We ran r²SCAN on TiV2Al (F-43m, no. 216) and found that its atomic volume is 15.2 Å3/atom.